r2SCAN gives kotulskite (PdTe) (P63/mmc) (+1.5% biaxial strain in the (0001) plane) a resistivity times mean free path, ρλ (in the basal plane) of 12.11 10⁻¹⁶ Ω m², a resistivity times mean free path, ρλ (along c) of 6.830 10⁻¹⁶ Ω m², an energy relative to the unstrained cell of 4.777 meV/atom and a mean in-plane stress, positive in tension of 2.370 GPa. r2SCAN gives Ba (Im-3m) (+2.4% uniaxial strain along [111], other dimensions held) a resistivity times mean free path, ρλ (in the basal plane) of 27.45 10⁻¹⁶ Ω m², a resistivity times mean free path, ρλ (along c) of 25.24 10⁻¹⁶ Ω m², an energy relative to the unstrained cell of 2.404 meV/atom and a uniaxial stress, positive in tension of 0.471 GPa. PBEsol gives TaGaN2 (P3m1) (on the lattice of TaAlN2) a resistivity times mean free path, ρλ (in the basal plane) of 14.64 10⁻¹⁶ Ω m² and a resistivity times mean free path, ρλ (along c) of 10.38 10⁻¹⁶ Ω m². PBEsol gives LaRhGa3 (I4mm) a resistivity times mean free path, ρλ (in the basal plane) of 9.543 10⁻¹⁶ Ω m², a resistivity times mean free path, ρλ (along c) of 19.75 10⁻¹⁶ Ω m², a Poisson's ratio (Hill average) of 0.354, a longitudinal speed of sound in a polycrystal of 4.190 km/s, a transverse speed of sound in a polycrystal of 1.992 km/s and an elastic Debye temperature of 248.8 K. r2SCAN predicts that CuAl3 (I4/mmm) has a resistivity times mean free path, ρλ (in the basal plane) of 5.931 10⁻¹⁶ Ω m² and a resistivity times mean free path, ρλ (along c) of 6.758 10⁻¹⁶ Ω m². PBEsol predicts that HfVWC2 (R3m) has a resistivity times mean free path, ρλ (in the basal plane) of 15.48 10⁻¹⁶ Ω m², a resistivity times mean free path, ρλ (along c) of 15.53 10⁻¹⁶ Ω m², a Poisson's ratio (Hill average) of 0.245, a longitudinal speed of sound in a polycrystal of 6.119 km/s, a transverse speed of sound in a polycrystal of 3.554 km/s and an elastic Debye temperature of 515.7 K. PBEsol predicts that hexagonal molybdenum phosphide (+0.8% strain applied along the [0001] axis) has a resistivity times mean free path, ρλ (in the basal plane) of 12.43 10⁻¹⁶ Ω m², a resistivity times mean free path, ρλ (along c) of 8.958 10⁻¹⁶ Ω m², an energy relative to the unstrained cell of 1.175 meV/atom and a uniaxial stress, positive in tension of 3.244 GPa. PBEsol predicts that TiAgCuW (P4mm) has a resistivity times mean free path, ρλ (in the basal plane) of 7.495 10⁻¹⁶ Ω m² and a resistivity times mean free path, ρλ (along c) of 18.13 10⁻¹⁶ Ω m². PBEsol gives Mo3Ru2Al (P4/mmm) a resistivity times mean free path, ρλ (in the basal plane) of 5.801 10⁻¹⁶ Ω m², a resistivity times mean free path, ρλ (along c) of 22.69 10⁻¹⁶ Ω m², a Poisson's ratio (Hill average) of 0.293, a longitudinal speed of sound in a polycrystal of 6.386 km/s, a transverse speed of sound in a polycrystal of 3.455 km/s and an elastic Debye temperature of 470.6 K. r2SCAN gives TiNbAl2 (I4/mmm) a resistivity times mean free path, ρλ (in the basal plane) of 11.73 10⁻¹⁶ Ω m² and a resistivity times mean free path, ρλ (along c) of 11.00 10⁻¹⁶ Ω m². PBEsol predicts that lithium (Im-3m) (+1.6% (001) biaxial strain, out-of-plane dimension fixed) has a resistivity times mean free path, ρλ (in the basal plane) of 9.617 10⁻¹⁶ Ω m², a resistivity times mean free path, ρλ (along c) of 9.623 10⁻¹⁶ Ω m², an energy relative to the unstrained cell of 0.856 meV/atom and a mean in-plane stress, positive in tension of 0.401 GPa. PBEsol gives delta-niobium dihydride (uniaxially strained by +2.4% along [001], zero transverse strain) a resistivity times mean free path, ρλ (in the basal plane) of 8.569 10⁻¹⁶ Ω m², a resistivity times mean free path, ρλ (along c) of 7.587 10⁻¹⁶ Ω m², an energy relative to the unstrained cell of 3.849 meV/atom and a uniaxial stress, positive in tension of 6.572 GPa.